Simulation summary

cubic Cs2TcBr6 (No. 225), (1 1 0) facet, 14.8 Å film by SCAN+rVV10 (remark: doubtful: it includes the strain energy of another functional's geometry) → surface energy σ 0.20 J m⁻²
B19 MoRh, (0 0 1) facet, 14.3 Å film by DFT (r2SCAN) → E_vac − EF 4.76 eV
orthorhombic RhPd5 (No. 65), (0 1 0) facet, 17.4 Å film by rMS-RPBEl → calculated bandgap 0.00 eV
monoclinic In4BSb5 (No. 8), Cd_In (site 1 of 2), 1 in 12 by DFT (r2SCAN) → cell parameter a 7.721 Å, b-axis length 22.35 Å, unit-cell edge length c 4.369 Å, mean distance between the dopant and its 4 nearest neighbours 2.798 Å, change in cell volume per atom -0.563 %
monoclinic ordered W0.25Mo0.75Se1.25Te0.75 (No. 6), neutral W_Te (site 3 of 3), 24-atom cell by r2SCAN+rVV10 → calculated widest gap in the density of states around EF 0.293 eV, calculated energy of the lowest unoccupied state relative to the highest occupied state 0.000 eV
trigonal ordered In0.625Ga0.375As (No. 156), neutral V_As (next to 4 In), 32-atom cell, from the pure elements by vdW-DF2 (remark: doubtful: it includes the strain energy of another functional's geometry) → formation energy 0.73 eV
hexagonal LaAu3 (No. 194) by DFT (r2SCAN) (remark: doubtful) → unit-cell edge length c 4.687 Å
rhombohedral Ge7Si4C3 (No. 160), neutral V_Ge (site 2 of 7), 42-atom cell, from the pure elements by DFT (r2SCAN) → formation energy 1.61 eV
trigonal CrTiWN3 (No. 156) by DFT-PBEsol → density of states N(E) averaged over approximately EF ± 0.4 eV 0.508 states/eV per atom
trigonal Zr3Co2Cu3 (No. 157), neutral V_Zr, 24-atom cell by HISS → density of states N(E) averaged over approximately EF ± 0.4 eV 0.523 states/eV per atom
monoclinic BaZrP2 (No. 12) by hybrid DFT (HSE06) → density of states N(E) averaged over approximately EF ± 0.4 eV 0.107 states/eV per atom
tetragonal BeCdSn2As4 (No. 121), neutral V_Be, 32-atom cell by DFT (r2SCAN) → average outward displacement of the defect's nearest neighbors -0.149 Å, maximum change in position of a host atom 0.177 Å
triclinic Sn3Ge9Si2 (No. 1), neutral V_Ge (site 4 of 9), 28-atom cell, from the pure elements by hybrid DFT (HSE06) (remark: doubtful: it includes the strain energy of another functional's geometry) → formation energy 2.64 eV
monoclinic Sc3Cu7Zn2 (No. 12), neutral V_Sc (16-fold site), 36-atom cell, from the pure elements by hybrid DFT (HSE06) (remark: doubtful: it includes the strain energy of another functional's geometry) → formation energy 2.12 eV
SrNi2F6 (P-31m), Pt substituting for Ni, 1 in 6 by DFT (r2SCAN) → cell parameter a 5.346 Å, unit-cell edge length c 5.168 Å, mean distance between the dopant and its 6 nearest neighbours 2.214 Å, change in cell volume per atom 2.842 %
TaCoTe2 (P21/c) by BEEF-vdW (remark: doubtful: it includes the strain energy of another functional's geometry) → ΔHf -0.27 eV per atom
Li2RuBr6 (P-31m), sheet, 1 layer by DFT (LDA) (remark: doubtful: it includes the strain energy of another functional's geometry) → ΔHf -1.13 eV per atom
trigonal Fe2Co3Ge (No. 164), neutral Co_Fe, 36-atom cell by DFT-PBEsol → total spin magnetic moment of the cell 56.58 Bohr magnetons, largest atomic spin magnetic moment 2.793 Bohr magnetons
trigonal Mn2Ga2Sn (No. 164) by DFT-PBEsol → mean atomic volume 16.1 Å³ per atom
rhombohedral TlCoF6 (No. 148) by DFT-PBEsol → density of states N(E) averaged over approximately EF ± 0.4 eV 0.487 states/eV per atom, electron spin polarization in an energy window around EF -91.17 %, largest atomic spin magnetic moment 3.054 Bohr magnetons
tetragonal Sc4NbCo5 (No. 123) by hybrid DFT (HSE06) (remark: doubtful: it includes the strain energy of another functional's geometry) → ΔHf -0.43 eV per atom
NaFeS2O8 (C2/m) by r2SCAN+rVV10 (remark: not the ground state) → largest atomic spin magnetic moment 4.085 Bohr magnetons
cubic TiCo4Cu (No. 216), neutral Co_Ti, 24-atom cell by OFR2 (remark: doubtful) → density of states N(E) averaged over approximately EF ± 0.4 eV 1.082 states/eV per atom, electron spin polarization in an energy window around EF -61.47 %, total spin magnetic moment of the cell 23.62 Bohr magnetons, largest atomic spin magnetic moment 1.923 Bohr magnetons
SnSi2Ge3 (P-4m2), C substituting for Ge (site 2 of 4), 1 in 12 by hybrid DFT (HSE06) → calculated energy of the lowest unoccupied state relative to the highest occupied state 0.155 eV